[SevenNet-l3i5 (machine-learned potential)] SiGe₅N₈ in Pm, neutral vacancy on the germanium sublattice (site 3 of 5), 28-atom supercell, referenced to the pure elements: E_form = 9.0 eV
[PBEsol] CdZn₄S₅ in Cm, neutral antisite cadmium on the zinc sublattice (site 1 of 4), 30-atom supercell, referenced to the pure elements: E_form = 0.5 eV
[LDA] Hg₂SSe(110) in Pmc2₁, 3.7-Å-thick slab (remark: doubtful: it includes the strain energy of another functional's geometry): surface energy per unit area = 0.3 J/m2
[HSE06@PBE] HgZn3S4 in Cm, (010) surface, 3.9 Å film: ionisation energy = 7.0 eV
[HSE06] TiGeO₄ in Cmmm, neutral vacancy on the oxygen sublattice (next to 2 Ge and 1 Ti), calculated in a cell of 24 atoms: calculated width of the largest electronic gap close to E_F = 1.157 eV, calculated highest occupied to lowest unoccupied eigenvalue gap = 1.157 eV
[PBEsol] Hf2TiCN2 in P3m1, (11-20) surface, 9.5 Å film: surface energy per unit area = 3.3 J/m2
[PBEsol] HfMoN₂(112̄0) in P6̄m2, 5.9-Å-thick slab: average nearest-neighbor distance = 2.076 Å, distance between the top and bottom atomic planes of the slab = 4.522 Å, shortest nearest-neighbor distance = 2.000 Å
[PBE] Ga₄AlP₂As₃(112̄0) in R3m, 3.9-Å-thick slab: calculated smallest direct gap = 2.015 eV
[PBE] C15 Laves phase CeIr₂, iron dopant on an iridium site, 1 out of 16: largest on-site spin moment = 2.328 μ_B
[PBE] WMoO₆ in P4mm, neutral vacancy on the oxygen sublattice (next to 1 W), 32-atom supercell, referenced to the pure elements: E_form = 3.2 eV
[HSE06] alpha-Mg₃Bi₂(112̄0), 9.4-Å-thick slab: electron affinity χ = 3.9 eV
[PBEsol] W₂MoSi₆(001) in Fmmm, 20.4-Å-thick slab: workfunction = 4.4 eV
[PBEsol] Si₃Ge₂Sn in P3m1, neutral vacancy on the germanium sublattice (site 1 of 2), calculated in a cell of 24 atoms: calculated highest occupied to lowest unoccupied eigenvalue gap = 0.000 eV
[LDA] Co₂NiSi₆(110) in Immm, 12.2-Å-thick slab: workfunction = 5.1 eV
[PBE+D3(BJ)] WMo₃S₄Te₄ in Pm: unit-cell parameter a = 6.029 Å, b-axis length = 3.307 Å, c-axis lattice parameter = 12.50 Å, β angle of the conventional unit cell = 95.75 degrees
[PBE+D3(BJ)] NbSTe in R3m, sheet, 3-layer: average nearest-neighbor distance = 2.574 Å, height difference Δz between the highest and lowest atoms = 15.95 Å, average spacing between adjacent layers = 6.282 Å
[PBEsol] AuCu₃Sn₄(010) in C2/m, 8.4-Å-thick slab: average nearest-neighbor distance = 2.584 Å, distance between the top and bottom atomic planes of the slab = 6.307 Å, shortest nearest-neighbor distance = 2.502 Å
[LDA] Hf₃ZrN₄ in Pm3̄m, oxygen dopant on a nitrogen site (next to 6 Hf), 1 out of 16: DOS near E_F (about ±0.4 eV) = 0.295 states/eV per atom
[rev-vdW-DF2] Cd3HgSe4 in R3m, neutral Se-on-Hg antisite, 32-atom cell, from the pure elements (remark: doubtful: it includes the strain energy of another functional's geometry): E_form = 1.5 eV
[PBE] RbKH₂ in R3̄m, sodium dopant on a potassium site, 1 out of 7: energy of substitution = 0.3 eV
[PBE] Pt₁₀GaAlP₂ in Pmmm: DOS near E_F (about ±0.4 eV) = 0.208 states/eV per atom
[AM05] Tl₃SbS₄ in I4̄3m: orientationally averaged effective hole mass (harmonic average) = 0.591 m0
[r2SCAN] TiMoWSnS8 in P-1 (remark: doubtful: the cell and its end members may not have kept one structure): alloy formation enthalpy from the C2/m parent compounds TiMo₂SnS₈ and TiW₂SnS₈ = -2.412 meV atom⁻¹
[GLLB-SC] BaCdSbF in P4/nmm: calculated bandgap energy = 0.5 eV
[PBE] Ga₄N₂PAs in P3m1, neutral vacancy on the gallium sublattice (next to 3 N), 32-atom supercell, referenced to the pure elements: E_form = 3.0 eV
[PBE] CoNi₃B₂(110) in Fmm2, 3.6-Å-thick slab: DOS near E_F (about ±0.2 eV) = 0.913 states/eV per atom, spin polarisation of the electronic states near the Fermi level = -45.72 %, largest on-site spin moment = 1.222 μ_B
[HSE06@PBE] SnSi₃(010) in Fmm2, slab thickness 19.3 Å, H-passivated: calculated smallest direct gap = 1.065 eV
[AM05] Al₄PAs₂Sb in R3m (remark: doubtful: it includes the strain energy of another functional's geometry): formation energy = -0.3 eV per atom
[PBEsol] rock-salt SnTe in Fm3̄m, neutral vacancy on the tellurium sublattice, supercell of 32 atoms, under tellurium-rich conditions (remark: doubtful): E_form = 2.1 eV
[LDA] GeSe, carbon dopant on a germanium site in a sheet, in-plane ε_xx = ε_yy = +0.75%, 1/16 substitution: energy of substitution = 3.5 eV
[PBE] LuAuSn, (110) film, about 7 Å thick, with Zn for the outermost Au: electron affinity χ = 4.0 eV
[HSE06@PBE] WMoS4 in Pm, sheet, 2 layers (remark: doubtful): electron affinity χ = 3.8 eV